Calculated properties

compound & symmetry & functional & formation energy [eV per atom] \\
\hline
tetragonal YRuPdSi2 & I-4m2 & PBEsol & -0.97 \\